Calculated properties

NiCoFeMn in R3m, +4.5% equibiaxial strain in (0001), other strain components zero / MEAM (force field) / strain energy E<sub>s</sub> 51.54 meV per atom / ⟨σ<sub>∥</sub>⟩ (tension positive) 14.12 GPa
Cd<sub>7</sub>Ir<sub>3</sub> in Im-3m, under biaxial strain of -1.5% in the (111) plane / CHGNet 0.3.0 (machine-learned potential) / strain energy E<sub>s</sub> 1.943 meV per atom / ⟨σ<sub>∥</sub>⟩ (tension positive) -1.082 GPa
TiWO<sub>4</sub> in I4<sub>1</sub>md, under biaxial strain of +1.6% in the (001) plane / PBEsol / strain energy E<sub>s</sub> 6.500 meV per atom / ⟨σ<sub>∥</sub>⟩ (tension positive) 6.072 GPa
NiCo<sub>3</sub>Rh<sub>8</sub>Mo<sub>4</sub> in Cm, under biaxial strain of +1% in the (010) plane / r2SCAN (remark: doubtful) / strain energy E<sub>s</sub> 4.070 meV per atom / ⟨σ<sub>∥</sub>⟩ (tension positive) 4.767 GPa
Al<sub>4</sub>Cr<sub>3</sub> in I4/mmm, -2.4% equibiaxial strain in (001), other strain components zero / PET-OMat-S (machine-learned potential) / strain energy E<sub>s</sub> 17.97 meV per atom / ⟨σ<sub>∥</sub>⟩ (tension positive) -9.368 GPa
AuSi2 in Pbca, +4.5% shear strain between [100] and [001] / SG4 / strain energy E<sub>s</sub> 5.366 meV per atom / shear stress τ 2.223 GPa
AuSbO2 in R-3m, -3% biaxial strain in the (0001) plane / PBEsol / strain energy E<sub>s</sub> 9.495 meV per atom / ⟨σ<sub>∥</sub>⟩ (tension positive) -2.780 GPa
HfZrSe<sub>2</sub>Te<sub>2</sub> in P2/m, under uniaxial strain of +3% in the [100] direction, other dimensions fixed / r2SCAN+rVV10 / strain energy E<sub>s</sub> 2.336 meV per atom / uniaxial stress (+ tensile, − compressive) 0.811 GPa
SnPbLi<sub>2</sub>S<sub>2</sub>Se<sub>2</sub> in P2, under biaxial strain of -0.75% in the (001) plane / r2SCAN / strain energy E<sub>s</sub> 0.316 meV per atom / ⟨σ<sub>∥</sub>⟩ (tension positive) -0.234 GPa
TaTi<sub>5</sub>Sb<sub>2</sub> in P-4m2, -1% strain applied along the [001] axis / r2SCAN / strain energy E<sub>s</sub> 0.984 meV per atom / uniaxial stress (+ tensile, − compressive) -1.903 GPa
V<sub>2</sub>AgScO<sub>7</sub> in C2, -0.8% strain applied along the [100] axis / r2SCAN / strain energy E<sub>s</sub> 0.278 meV per atom / uniaxial stress (+ tensile, − compressive) -0.730 GPa
Mo<sub>5</sub>Ti<sub>3</sub> in P4/mmm, under biaxial strain of +2.4% in the (110) plane / HSE03 (remark: doubtful) / strain energy E<sub>s</sub> 9.798 meV per atom
Ga<sub>5</sub>PAs<sub>4</sub> in Imm2, under biaxial strain of +1.5% in the (001) plane / PET-OMat-S (machine-learned potential) / strain energy E<sub>s</sub> 3.299 meV per atom / ⟨σ<sub>∥</sub>⟩ (tension positive) 1.489 GPa
Al<sub>5</sub>Co<sub>4</sub>Mo in P4/mmm, under biaxial strain of -2.4% in the (001) plane / optPBE-vdW (remark: doubtful) / strain energy E<sub>s</sub> 4.052 meV per atom
zeta′-SnAu<sub>5</sub>, +3% equibiaxial strain in (0001), other strain components zero / PET-OMat-S (machine-learned potential) / strain energy E<sub>s</sub> 21.51 meV per atom / ⟨σ<sub>∥</sub>⟩ (tension positive) 5.496 GPa
Sn<sub>2</sub>AlCo<sub>2</sub> in P-3m1, under biaxial strain of +1% in the (10-10) plane / PET-OMAD-S (machine-learned potential) / strain energy E<sub>s</sub> 2.180 meV per atom / ⟨σ<sub>∥</sub>⟩ (tension positive) 2.178 GPa
Ti<sub>2</sub>Zr<sub>2</sub>C<sub>3</sub> in C2/m, +1.5% [001]/[010] shear strain / PET-OMAD-S (machine-learned potential) / strain energy E<sub>s</sub> 1.317 meV per atom / shear stress τ 2.092 GPa
ZnHgCd<sub>4</sub>Te<sub>6</sub> in P3m1, +3% strain applied along the [0001] axis / PBEsol / strain energy E<sub>s</sub> 5.362 meV per atom / uniaxial stress (+ tensile, − compressive) 1.812 GPa
Al5As4Sb in Imm2, +1.2% biaxial strain in the (001) plane / PET-MAD-S 1.6 (machine-learned potential) / strain energy E<sub>s</sub> 2.121 meV per atom / ⟨σ<sub>∥</sub>⟩ (tension positive) 1.145 GPa
NbTaI<sub>6</sub>Br<sub>2</sub> in C2, under uniaxial strain of +1.5% in the [010] direction, other dimensions fixed / rVV10 / strain energy E<sub>s</sub> 1.559 meV per atom / uniaxial stress (+ tensile, − compressive) 0.942 GPa
Sn<sub>2</sub>Pb<sub>4</sub>S<sub>3</sub>Se<sub>3</sub> in Cm, under biaxial strain of -0.5% in the (100) plane / PET-OMAD-S (machine-learned potential) / strain energy E<sub>s</sub> 0.228 meV per atom / ⟨σ<sub>∥</sub>⟩ (tension positive) -0.270 GPa
Fe3GaN in Cmcm, +1.5% biaxial strain in the (001) plane / HSE06 (remark: doubtful) / strain energy E<sub>s</sub> 1.285 meV per atom / ⟨σ<sub>∥</sub>⟩ (tension positive) 1.557 GPa
In<sub>5</sub>N<sub>2</sub>Sb<sub>3</sub> in Imm2, -0.8% strain applied along the [010] axis / PET-OMAD-S (machine-learned potential) / strain energy E<sub>s</sub> 0.330 meV per atom / uniaxial stress (+ tensile, − compressive) -0.549 GPa
Ga<sub>5</sub>CoU in P4/mmm, under biaxial strain of +1% in the (001) plane / PET-MAD-S 1.6 (machine-learned potential) / strain energy E<sub>s</sub> 1.976 meV per atom / ⟨σ<sub>∥</sub>⟩ (tension positive) 1.865 GPa
stannite-type SnCdCu<sub>2</sub>S<sub>4</sub>, -0.5% strain applied along the [100] axis / vdW-DF-cx / strain energy E<sub>s</sub> 0.548 meV per atom / uniaxial stress (+ tensile, − compressive) -0.180 GPa
pyrochlore V<sub>2</sub>Y<sub>2</sub>O<sub>7</sub>, +2.25% equibiaxial strain in (111), other strain components zero / SevenNet-0 (machine-learned potential) / strain energy E<sub>s</sub> 13.76 meV per atom / ⟨σ<sub>∥</sub>⟩ (tension positive) 7.782 GPa
SnGaCuSe<sub>4</sub> in I-4, under biaxial strain of -2% in the (001) plane / PET-OMat-S (machine-learned potential) / strain energy E<sub>s</sub> 3.126 meV per atom / ⟨σ<sub>∥</sub>⟩ (tension positive) -0.993 GPa
CoPt3Al12 in P4/mmm, -2.25% biaxial strain in the (001) plane, other dimensions held / PBEsol (remark: doubtful) / strain energy E<sub>s</sub> 16.40 meV per atom
AuCs<sub>5</sub>O<sub>2</sub>Te in P4/mmm, -1.5% strain applied along the [001] axis / SevenNet-l3i5 (machine-learned potential) / strain energy E<sub>s</sub> 0.869 meV per atom / uniaxial stress (+ tensile, − compressive) -0.480 GPa
Al<sub>3</sub>Fe<sub>5</sub> in Im-3m, +2% equibiaxial strain in (001), other strain components zero / PET-OMat-S (machine-learned potential) / strain energy E<sub>s</sub> 7.680 meV per atom / ⟨σ<sub>∥</sub>⟩ (tension positive) 4.865 GPa
C<sub>6</sub>H<sub>18</sub>N<sub>8</sub>O<sub>6</sub>S<sub>2</sub> in P-1, under biaxial strain of -3.6% in the (001) plane / SevenNet-0+D3(BJ) (machine-learned potential) / strain energy E<sub>s</sub> 1.855 meV per atom / ⟨σ<sub>∥</sub>⟩ (tension positive) -0.940 GPa
CsGeTaS5 in P-1, +3.6% biaxial strain in the (001) plane / PBEsol / strain energy E<sub>s</sub> 6.044 meV per atom / ⟨σ<sub>∥</sub>⟩ (tension positive) 1.109 GPa